Relaxed structures from a DFT study of the aqueous cleavage of the Si-N bond of Si(CH2SiH3)(OH)2-NHSiH3 (a cluster model of SiCN) by H2PO4⁻; 3 further explicit waters

They can include metastable forms and fragments. Learned potentials proposed many of the starting structures.

The reactants' complex (1 C, 19 H, 1 N, 9 O, 1 P and 3 Si atoms, charge -1, singlet), relaxed in B3LYP-D4 in a continuum of water:
34
pbc="F F F"
O 0.341 -0.793 -0.277
Si -1.185 -0.33 0.139
O -1.166 1.095 0.982
C -2.245 -0.01 -1.348
Si -2.402 -1.414 -2.575
N -1.733 -1.638 1.108
Si -1.05 -3.217 1.29
O 1.809 0.89 -1.59
P 2.798 1.792 -0.884
O 1.985 2.749 0.129
O 3.709 0.952 0.128
O 3.719 2.6 -1.741
O 1.027 1.529 2.512
O -0.52 3.331 -0.479
O 2.29 -0.797 1.606
H -0.891 2.553 0.003
H -0.432 1.219 1.644
H -3.26 0.255 -1
H -1.852 0.875 -1.881
H -1.078 -1.783 -3.139
H -2.981 -2.624 -1.934
H -3.287 -1.032 -3.707
H -2.616 -1.491 1.599
H -2.035 -4.055 2.018
H 0.221 -3.21 2.061
H -0.758 -3.843 -0.025
H 1.068 3.008 -0.191
H 3.219 0.286 0.686
H 1.447 2.044 1.791
H 1.486 0.665 2.459
H -0.747 3.183 -1.41
H 0.898 -0.145 -0.821
H 2.658 -1.65 1.879
H 1.563 -0.991 0.964

The products' complex (1 C, 19 H, 1 N, 9 O, 1 P and 3 Si atoms, charge -1, singlet), relaxed in B3LYP-D4 in a continuum of water:
34
pbc="F F F"
O 2.594 -0.487 0.769
Si 1.445 0.591 0.329
O 1.335 1.842 1.391
C 1.789 1.247 -1.353
Si 1.921 -0.011 -2.736
N -2.238 -1.546 -2.106
Si -2.567 0.114 -2.578
O -0.721 -1.024 2.588
P -1.242 -0.617 1.228
O -1.783 -1.926 0.513
O -2.263 0.483 1.197
O -0.013 -0.201 0.293
O 0.649 0.971 3.85
O -1.268 3.039 0.958
O 1.705 -2.213 2.643
H -1.371 -1.926 -2.498
H 1.158 1.602 2.342
H 0.987 1.961 -1.609
H 2.732 1.82 -1.324
H 3.121 -0.868 -2.555
H 2.036 0.673 -4.05
H 0.729 -0.895 -2.786
H -2.989 -2.201 -2.342
H -2.716 0.281 -4.048
H -3.833 0.515 -1.922
H -1.447 0.959 -2.115
H 2.348 -1.164 1.457
H 0.113 0.211 3.507
H 1.388 0.565 4.327
H 0.77 -1.878 2.658
H -1.691 2.15 1.038
H -0.323 2.838 1.094
H 1.645 -3.123 2.317
H -1.999 -1.782 -0.478

An intermediate (1 C, 19 H, 1 N, 9 O, 1 P and 3 Si atoms, charge -1, singlet), relaxed in B3LYP-D4 in a continuum of water:
34
pbc="F F F"
O 1.941 0.401 -0.837
Si 0.925 0.353 0.489
O 0.224 1.757 1.041
C 0.946 -1.156 1.599
Si 1.84 -2.61 0.838
N 2.639 1.079 1.49
Si 3.525 2.368 0.623
O 0.17 -0.019 -2.841
P -0.98 -0.277 -1.901
O -1.413 -1.804 -2.114
O -2.198 0.618 -2.069
O -0.503 -0.194 -0.411
O -4.576 -0.15 -1.07
O -2.237 2.422 -0.039
O -3.445 -2.566 -0.564
H 1.468 0.243 -1.69
H -0.668 1.959 0.67
H 1.4 -0.955 2.583
H -0.096 -1.47 1.774
H 1.288 -2.952 -0.498
H 3.289 -2.316 0.671
H 1.729 -3.823 1.694
H 2.329 1.389 2.417
H 4.516 1.731 -0.266
H 4.234 3.2 1.628
H 2.58 3.221 -0.121
H -3.955 -1.717 -0.629
H -2.253 1.815 -0.825
H -2.158 -2.112 -1.518
H -4.739 0.412 -0.297
H -2.204 3.316 -0.41
H -3.713 0.174 -1.446
H -3.172 -2.628 0.364
H 3.268 0.288 1.666
